Simulation summary

Task: estimate the DFT (PBEsol) result for a two-dimensional (2D) nanosheet of Nb4S2Te5Se.
Answer: energy of mixing from Nb2SSe3 and Nb2STe3 as such sheets -5.290 meV/atom

Q: What does r2SCAN+rVV10 give for a two-dimensional (2D) nanosheet of Nb2STeSe2 (remark: doubtful: it includes the strain energy of another functional's geometry)?
A: The energy of mixing from Nb2SSe3 and Nb2STe3 as such sheets is -2.658 meV/atom.